compound & symmetry & case & theory & remark & result \\
\hline
InGaZnO4 & P2/m & Al on Ga's site next to interstitial F, with its cations ordered, net spin 3 μB at charge +2 and 2 μB at charge +1 & r2SCAN & the same atoms are lower as another defect; one charge would lose its carrier to a band; depends on the cell's size; this method missed its lab check & double donor level (2+/+) above E$_v$ -0.37 eV; double donor level (2+/+) below E$_c$ 2.16 eV \\
wurtzite gallium mononitride & P6$_3$mc, hexagonal & Ca incorporated on the Ga sublattice adjacent to Cd incorporated on the Ga sublattice, overall spin moment 0 μB when the defect charge is 0, 1 μB when it is -1 & r2SCAN & the spin is unsure; may be a broken-symmetry spin state; depends on the cell's size; this method missed its lab check & acceptor ionization energy (0/-) 0.15 eV; acceptor level (0/-) below E$_c$ 2.21 eV \\
magnesium aluminium oxide spinel & Fd-3m, cubic & Ni interstitial & r2SCAN with HSE06 band edges & a lower state may be missing; less sure for a partly filled d or f shell; a charge may not be stable; the host's gap may be too narrow & transition level (0/2-) above E$_v$ 7.05 eV; transition level (0/2-) below E$_c$ 0.13 eV \\
additional Ni atom in carbon-doped oxide (SiCOH) with one methyl per Si atom & - & average of the lowest-energy sites of the cells & HSE06 on r2SCAN geometries & not checked against measurements; the glass is a bond-switching model & double donor level (2+/+) above E$_v$ 1.26 eV; donor level (+/0) above E$_v$ 4.30 eV; acceptor ionization energy (0/-) 5.23 eV \\
single Ti adatom on a free-standing 2H WSe$_2$ monolayer with 2% in-plane biaxial compression & - & - & HSE06 & such values missed their lab check & double donor level (2+/+) above E$_v$ -0.05 eV; double donor level (2+/+) below E$_c$ 2.21 eV; vacuum-referenced (+2/+1) charge transition level -5.46 eV \\
α-aluminum(III) oxide & R-3c, rhombohedral & Co incorporated on the Al sublattice, N↑ − N↓ equivalent to 2 μB at q = 0 and 3 μB at q = -1, higher-lying local minimum at q = 0 & DD-r2SCAN & a lower electronic state was found & acceptor ionization energy (0/-) 3.13 eV; acceptor level (0/-) below E$_c$ 7.02 eV \\
MgZnSe2 & P-4m2 & P on Se's site, an ordered alloy & G0W0 from r2SCAN + r2SCAN+rVV10 relaxation energies & a charge may not be stable; the host's gap may be too narrow; not converged with the cell's size; not checked against measurements & transition level (2+/0) above E$_v$ 0.34 eV \\
rutile germanium(IV) oxide & P4$_2$/mnm, tetragonal & Os incorporated on the Ge sublattice, lowest-energy structure taken separately for each charge & DD-r2SCAN & the spin is unsure; not checked against measurements & donor level (+/0) above E$_v$ 2.28 eV; rate of change with pressure of E$_T$ − E$_V$ for the (+1/0) level 0 meV/GPa; shift per unit pressure of the (+1/0) trap depth measured from the conduction band edge, E$_C$ − E$_T$ 52 meV/GPa \\
Ga$_3$AlP$_4$ & P-43m, cubic & Ru interstitial, alloy with an ordered atomic arrangement & G0W0 from r2SCAN + r2SCAN relaxation energies & a lower state may be missing; less sure for a partly filled d or f shell; a charge may not be stable; not converged with the cell's size; not checked against measurements & double acceptor level (-/2-) above E$_v$ 2.16 eV \\
hafnium zirconate & Pc, monoclinic & Y incorporated on the Zr sublattice adjacent to an O vacancy, chemically ordered alloy, most stable configuration at every charge state & DD-r2SCAN & not checked against measurements & donor level (+/0) above E$_v$ 4.20 eV; rate of change with pressure of E$_T$ − E$_V$ for the (+1/0) level -6 meV/GPa; shift per unit pressure of the (+1/0) trap depth measured from the conduction band edge, E$_C$ − E$_T$ 19 meV/GPa \\
monoclinic HfO2 & P21/c & Sn on Hf's site next to interstitial H, net spin 0 μB at charge -1 and 1 μB at charge -2, in a metastable form at charge -2 & HISS & one charge is never the lowest (negative U); the pair isn't bound at some charges; this method missed its lab check & double acceptor level (-/2-) above E$_v$ 6.00 eV; double acceptor level (-/2-) below E$_c$ 0.58 eV \\
cristobalite-like GeSe2 & I-42d & Pt on Ge's site & DD-RSH-CAM & spin-orbit coupling matters here, and is left out; less sure for a partly filled d or f shell; a charge may not be stable & transition level (3-/4-) above E$_v$ 2.78 eV; transition level (3-/4-) below E$_c$ 0.08 eV \\
cubic yttrium sesquioxide & - & Fe incorporated on the Y sublattice, lowest-energy structure taken separately for each charge & HSE06 & not checked against measurements & donor level (+/0) above E$_v$ 0.93 eV; rate of change with pressure of E$_T$ − E$_V$ for the (+1/0) level 16 meV/GPa; shift per unit pressure of the (+1/0) trap depth measured from the conduction band edge, E$_C$ − E$_T$ 13 meV/GPa \\
4H-carborundum & - & Al incorporated on the C sublattice, C_k site, net magnetic moment 1 μB when the charge is +4 and 2 μB when it is +3 & r2SCAN & it has rearranged away from the named sites; the spin is unsure; one charge would lose its carrier to a band; this method missed its lab check & transition level (4+/3+) above E$_v$ -0.06 eV; transition level (4+/3+) below E$_c$ 2.67 eV \\
ferroelectric lithium metatantalate & R3c, rhombohedral & Nb incorporated on the Li sublattice & DD-RSH-CAM & less sure for a partly filled d or f shell; a charge may not be stable & double donor level (2+/+) above E$_v$ 5.30 eV; double donor level (2+/+) below E$_c$ 1.24 eV; donor level (+/0) above E$_v$ 5.45 eV; donor ionization energy (+/0) 1.09 eV \\
F on S's site beside a vacancy of S across the layer in free-standing monolayer 2H-WS2 & - & - & HSE06 & the same atoms are lower as another defect; such values missed their lab check & donor level (+/0) above E$_v$ 0.93 eV; donor ionization energy (+/0) 1.43 eV; vacuum-referenced (+1/0) charge transition level -5.18 eV; acceptor ionization energy (0/-) 2.06 eV; acceptor level (0/-) below E$_c$ 0.30 eV; vacuum-referenced (0/-1) charge transition level -4.05 eV \\
GaAlSb$_2$ & P-4m2, tetragonal & Ba incorporated on the Ga sublattice, alloy with an ordered atomic arrangement & r2SCAN+rVV10 with HSE06 band edges & spin-orbit coupling matters here, and is left out; this method missed its lab check & acceptor ionization energy (0/-) 0.21 eV; acceptor level (0/-) below E$_c$ 0.89 eV \\
diamond (carbon) & - & substitutional Mg atom, overall spin moment 2 μB when the defect charge is 0, 1 μB when it is -1 & r2SCAN & this method missed its lab check & acceptor ionization energy (0/-) 1.67 eV; acceptor level (0/-) below E$_c$ 2.68 eV \\
zircon (ZrSiO$_4$) & - & Ru incorporated on the Zr sublattice & HSE06 & less sure for a partly filled d or f shell; the host's gap may be too narrow & double donor level (2+/+) above E$_v$ 0.38 eV; double donor level (2+/+) below E$_c$ 6.08 eV; donor level (+/0) above E$_v$ 1.35 eV; donor ionization energy (+/0) 5.10 eV; acceptor ionization energy (0/-) 2.76 eV; acceptor level (0/-) below E$_c$ 3.70 eV \\
GaAl$_7$N$_8$ & Cm, monoclinic & Br incorporated on the N sublattice, ordered alloy, site 4b, coordination 3 Al + 1 Ga, mean host bond length 1.90 Å & DD-RSH-CAM & - & double donor level (2+/+) above E$_v$ 4.88 eV; double donor level (2+/+) below E$_c$ 1.11 eV; donor level (+/0) above E$_v$ 5.23 eV; donor ionization energy (+/0) 0.76 eV \\
MgZn$_3$Se$_4$ & P-43m, cubic & Ir incorporated on the Mg sublattice, alloy with an ordered atomic arrangement & G0W0 from r2SCAN + r2SCAN relaxation energies & spin-orbit coupling matters here, and is left out; less sure for a partly filled d or f shell; a charge may not be stable; an unsure finite-size correction; the host's gap may be too narrow; not converged with the cell's size; not checked against measurements & triple donor level (3+/2+) above E$_v$ 0.18 eV \\
zinc-blende indium monophosphide & - & In-on-P antisite defect, overall spin moment 2 μB when the defect charge is 0, 1 μB when it is -1 & HSE06 & - & acceptor ionization energy (0/-) 1.00 eV; acceptor level (0/-) below E$_c$ 0.35 eV \\
Mg$_3$CdTe$_4$ & P-43m, cubic & K incorporated on the Cd sublattice, alloy with an ordered atomic arrangement & HSE06 & spin-orbit coupling matters here, and is left out; not converged with the cell's size; a lower state may be missing; the host's gap may be too narrow; not checked against measurements & acceptor ionization energy (0/-) 0.54 eV; acceptor level (0/-) below E$_c$ 2.21 eV \\
zinc-blende gallium monophosphide & F-43m, cubic & Ca incorporated on the Ga sublattice & DD-RSH-CAM & a charge may not be stable; this method missed its lab check & donor level (+/0) above E$_v$ 0.27 eV; donor ionization energy (+/0) 2.04 eV; acceptor ionization energy (0/-) 0.49 eV; acceptor level (0/-) below E$_c$ 1.82 eV \\
Zn$_4$SeS$_3$ & P-43m, cubic & Nb incorporated on the Zn sublattice, alloy with an ordered atomic arrangement & HSE06 & less sure for a partly filled d or f shell; a charge may not be stable; the host's gap may be too narrow & triple donor level (3+/2+) above E$_v$ 0.16 eV; triple donor level (3+/2+) below E$_c$ 2.87 eV \\
monoclinic zirconium(IV) oxide & P2$_1$/c, monoclinic & Cl incorporated on the O sublattice adjacent to Ga incorporated on the Zr sublattice, lowest-energy structure taken separately for each charge & HSE06 & not checked against measurements & transition level (0/2-) above E$_v$ 5.04 eV; rate of change with pressure of E$_T$ − E$_V$ for the (0/-2) level 3 meV/GPa; shift per unit pressure of the (0/-2) trap depth measured from the conduction band edge, E$_C$ − E$_T$ -6 meV/GPa \\
rhombohedral perovskite lanthanum aluminium oxide & - & N incorporated on the O sublattice adjacent to N incorporated on the O sublattice, lowest-energy structure taken separately for each charge & r2SCAN & not checked against measurements & triple donor level (3+/2+) above E$_v$ 0.96 eV \\
Zn2SnO4 & P4122 & Pt on Sn's site & r2SCAN with HSE06 band edges & spin-orbit coupling matters here, and is left out; less sure for a partly filled d or f shell; the carriers may be the host's own; a charge may not be stable; the host's gap may be too narrow & donor level (+/0) above E$_v$ 1.08 eV; donor ionization energy (+/0) 2.19 eV \\
β-gallium sesquioxide & C2/m, monoclinic & Fe incorporated on the Ga sublattice adjacent to the Li interstitial, lowest-energy structure taken separately for each charge & r2SCAN & not checked against measurements & donor level (+/0) above E$_v$ 2.49 eV; rate of change with pressure of E$_T$ − E$_V$ for the (+1/0) level 12 meV/GPa; shift per unit pressure of the (+1/0) trap depth measured from the conduction band edge, E$_C$ − E$_T$ 33 meV/GPa \\
cubic scandium sesquioxide & Ia-3, cubic & Al incorporated on the Sc sublattice adjacent to N incorporated on the O sublattice, lowest-energy structure taken separately for each charge & HSE06 & its two charges lie on unlike sites or axes; not checked against measurements & transition level (2+/0) above E$_v$ 2.12 eV; rate of change with pressure of E$_T$ − E$_V$ for the (+2/0) level -17 meV/GPa; shift per unit pressure of the (+2/0) trap depth measured from the conduction band edge, E$_C$ − E$_T$ 25 meV/GPa \\
bixbyite In2O3 & Ia-3 & Os on In's site, on the In site with 6 O neighbours at a mean 2.19 Å, net spin 2 μB at charge +3 and 3 μB at charge +2, in a metastable form at charge +2 & HSE06 & - & triple donor level (3+/2+) above E$_v$ 0.99 eV; triple donor level (3+/2+) below E$_c$ 1.61 eV \\
B-diniobium pentoxide & C2/c, monoclinic & Ni incorporated on the Nb sublattice & G0W0 from r2SCAN + r2SCAN relaxation energies & less sure for a partly filled d or f shell; a charge may not be stable; the host's gap is unsure; a doubtful quasiparticle; not converged with the cell's size; not checked against measurements & double donor level (2+/+) above E$_v$ 1.18 eV \\